Computed values

## amorphous HfO₂ with 6.7 OH/nm², HfCl4 adsorbed on a full inhibitor layer of HCOOH (bound by HCOOH + OH* → CHO2* + H2O; 6.7 per nm²), 1.19 nm² cell
transition-state theory on optB88-vdW//r2SCAN+rVV10 results
remark: not checked against measurements; one patch of a glass that a learned potential made; with estimated vibrations
Arrhenius activation energy for molecular desorption (250 °C): 1.12 eV
log10 of the rate constant for non-dissociative desorption in s⁻¹ at 150 °C: 5.2
log10 of the rate constant for non-dissociative desorption in s⁻¹ at 250 °C: 7.8
log10 of the rate constant for non-dissociative desorption in s⁻¹ at 350 °C: 9.5

## uncovered cubic TaN(100) in a distorted form, reaction HfCl4 → HfCl3* + Cl* at a full inhibitor layer of pyridine (bound by pyridine → C5H4N* + ½ H2; 5.2 per nm²), 1.54 nm² cell
rev-vdW-DF2//r2SCAN+rVV10 results
remark: not checked against measurements; from a constrained structure, not a true saddle; the ideal slab's distortion is peculiar to this cell; the reference layer relaxed to a lower form; the top may be a constrained point on the way into the layer
transition-state energy relative to the separated reactants: 2.20 eV

## bare NiSi(010), in the setting Pnma, whose b is the shortest axis, reaction Hf(NMe2)4 → Hf(NMe2)3* + NMe2* (Hf(NMe2)4 = tetrakis(dimethylamido)hafnium) at a full inhibitor layer of butanethiol (bound by BuSH → C4H9S* + H*; 4.4 per nm²), less one molecule per cell,, 1.13 nm² cell
optB88-vdW//r2SCAN+rVV10 results
remark: not checked against measurements; crowded by its periodic images; from a constrained structure, not a true saddle; the reference layer relaxed to a lower form; the slab has a lower form
reaction barrier from the adsorbed state: 3.64 eV

## Si(110) covered by a monolayer of hydrogen (one atom bound to each uppermost Si), reaction Si-H* + MoCl5 → Si-MoCl4* + HCl, 1.25 nm² cell
rev-vdW-DF2//r2SCAN+rVV10 results
remark: not checked against measurements
E(adsorbed products) − E(separated reactants): 0.53 eV
ΔEr for non-interacting reactants going to non-interacting products: 0.70 eV
E(separated products) − E(separated reactants), with the surface annealed: 0.40 eV
by-product desorption energy: 0.17 eV

## pristine W(110), MoO2Cl2 adsorbed on a full inhibitor layer of aniline (bound by aniline → C6H6N* + ½ H2; 2.7 per nm²), 1.48 nm² cell
transition-state theory on optB88-vdW//r2SCAN+rVV10 results
remark: not checked against measurements; with estimated vibrations
Arrhenius activation energy for molecular desorption (400 °C): 2.34 eV
log10 of the rate constant for non-dissociative desorption in s⁻¹ at 250 °C: -4.5
log10 of the rate constant for non-dissociative desorption in s⁻¹ at 400 °C: 0.5
log10 of the rate constant for non-dissociative desorption in s⁻¹ at 550 °C: 3.7

## bare Ru(0001), reaction SiC4H10* + SiC4H9* + H* → Si2C4H11* + C4H9* at a full inhibitor layer of butylsilane (bound by SiH3(nBu) → SiC4H10* + H2; 6.3 per nm²), 1.57 nm² cell
optB88-vdW//r2SCAN+rVV10 results
remark: r2SCAN+rVV10 missed its lab check on layers' densities and losses
barrier height: 2.40 eV

## pristine Mo(110), reaction C11H19O2* + H2 → Hthd + H* at a full inhibitor layer of 2,2,6,6-tetramethyl-3,5-heptanedione (enol) (bound by Hthd → C11H19O2* + ½ H2; 1.3 per nm²), 1.54 nm² cell, gas at 10 Pa
transition-state theory on r2SCAN+rVV10 results
remark: this method missed its lab check on layers' densities and losses; a bond of the adsorbed molecule is much longer than in the gas; a higher saddle may lie on the way
Arrhenius activation energy of the reaction from the adsorbed state at 250 °C: 1.07 eV
log₁₀ of the Arrhenius prefactor for the surface reaction starting from the adsorbed state, in s⁻¹, at 250 °C: 12.3
decadic logarithm of the rate coefficient in s⁻¹ for reaction out of the adsorbed state at 250 °C: 2.0

## bare Cu(111), tricarbonyl(trimethylenemethane)ruthenium adsorbed on a full inhibitor layer of octylphosphonic acid (bound by OctPO3H2 → PC8H18O3* + ½ H2; 5.4 per nm²), less one molecule per cell,, 1.48 nm² cell
transition-state theory on optB88-vdW//r2SCAN+rVV10 results
remark: not checked against measurements; the reference layer relaxed to a lower form; with estimated vibrations
log10 of the rate constant for non-dissociative desorption in s⁻¹ at 150 °C: 12.7

## TiN(111) whose next N layer is entirely O, with one O in three carrying H, and with the surface product of O-H* + MoOF₄ → O-MoOF₃* + HF, reaction MoOF3* + H2 → MoHOF2* + HF, 0.93 nm² cell
RPBE//r2SCAN+rVV10 results
remark: not checked against measurements; the reference surface relaxed to a lower form
transition-state energy relative to the separated reactants: 1.40 eV
E(adsorbed products) − E(separated reactants): 1.00 eV
ΔEr for non-interacting reactants going to non-interacting products: 0.96 eV
by-product desorption energy: -0.04 eV

## (0001) facet of hexagonal La₂O₃ bearing 10.0 hydroxyl (OH) groups per square nanometer, bis(ethylcyclopentadienyl)ruthenium adsorbed, 1.20 nm² cell, gas at 10 Pa
transition-state theory on r2SCAN+rVV10 results
remark: not checked against measurements; the slab has a lower form; the surface has many forms, and lower ones may exist
log10(θ) at adsorption-desorption equilibrium for the intact molecule, 250 °C, reactions ignored: -5.0

## (101) face of α-cristobalite (SiO₂) bearing 4.9 silicon–hydrogen bonds per square nanometer, reaction Si-H* + Hf(NEtMe)4 → Si-Hf(NEtMe)3* + HNEtMe (Hf(NEtMe)4 = tetrakis(ethylmethylamido)hafnium), 1.63 nm² cell, gas at 10 Pa
transition-state theory on ωB97M-V//r2SCAN+rVV10 results
remark: r2SCAN+rVV10 missed its lab check on sticking probabilities; with estimated vibrations
decadic logarithm of the rate coefficient in s⁻¹ for reaction out of the adsorbed state at 250 °C: -4.8

## amorphous Ta2O5 with 4.7 OH per nm², reaction Mo(MeCp)(CO)2(NO) → Mo(MeCp)(CO)(NO)* + CO (Mo(MeCp)(CO)2(NO) = dicarbonyl(methylcyclopentadienyl)(nitrosyl)molybdenum), 1.27 nm² cell
rev-vdW-DF2//r2SCAN+rVV10 results
remark: r2SCAN+rVV10 missed its lab check on barriers; one patch of a glass that a learned potential made; other bonds change too; the slab has a lower form
reaction barrier from the adsorbed state: 1.48 eV
transition-state energy relative to the separated reactants: 0.38 eV